Computed values

Formula; System; Functional; Remark; Bonded O–H distance [Å]; Bonded O–Si distance [Å]; O–Ga bond length to the adsorbate [Å]; d(H···O) of the donated H-bond [Å]
α-cristobalite SiO2(101) with 4.9 single silanols per nm²; "surface O atom (bonded to H and Si, and to Ga of the adsorbate; donating an H bond to O; 0.1 Å below the adsorbate-free surface's top heavy atom) beside the adsorbed product of the step O-GaMe2* + O3 → O-GaMe(OOOMe)* (earlier: GaMe3 binds at O-H and loses Me as CH4), coverage 0.61 per nm²"; r2SCAN+rVV10; the product may have lower forms; 0.97; 1.67; 2.12; 2.25